formula & symmetry & case & functional & remark & result \\
\hline
A15 vanadium-gallium & - & in the V$_3$Al lattice & WC & - & electronic DOS in a window of about ±0.2 eV centered on the Fermi energy 1.850 states/eV per atom \\
Ru2PdAl3 & Cmmm & - & SevenNet-l3i5 (machine-learned potential) & - & average volume per atom 13.7 Å³ per atom \\
Zr$_3$Mn$_2$Pd & No. 123 & - & r²SCAN-L & - & formation energy -0.27 eV per atom \\
YZnSi & No. 109 & in the LaZnSi lattice & PBEsol & - & ρ$_{0λ}$ along c 18.20 10⁻¹⁶ Ω m² \\
Pd$_2$CuSn$_2$ & No. 164 & in the Pd$_2$AgSn$_2$ lattice & PBEsol & without LO-TO splitting & highest Γ-point phonon frequency 184 cm⁻¹ \\
Al$_2$S$_2$Se & No. 109 & in the Ga$_2$S$_2$Se lattice & sX-LDA & - & theoretical energy band gap 3.41 eV \\
CaAt2 & P-3m1 & - & DD-RSH-CAM & - & theoretical energy band gap 4.65 eV \\
Sr2Zn3 & Immm & - & PBEsol & - & theoretical energy band gap 0.00 eV \\
W$_4$Nb$_3$Mo & No. 8 & - & r²SCAN & without LO-TO splitting & highest Γ-point phonon frequency 281 cm⁻¹ \\
In3B3As4Sb2 & P3m1 & - & r²SCAN & - & electronic DOS in a window of about ±0.4 eV centered on the Fermi energy 0.146 states/eV per atom \\
LaCoAl$_5$ & No. 123 & - & PBEsol & - & electronic DOS in a window of about ±0.2 eV centered on the Fermi energy 0.283 states/eV per atom; Hill-averaged shear modulus G$_H$ 66.98 GPa; isotropic Young's modulus in the Voigt–Reuss–Hill (VRH) scheme 161.1 GPa; elastic tensor component C$_{11}$ 184.3 GPa; elastic tensor component C$_{12}$ 45.14 GPa; elastic tensor component C$_{13}$ 39.29 GPa \\
VCrPt$_4$ & No. 47 & uniaxial strain ∥ [010]: +1.5% & r²SCAN & doubtful & longest Pt–neighbour distance in the first coordination sphere 2.827 Å; average lateral strain -0.571 % \\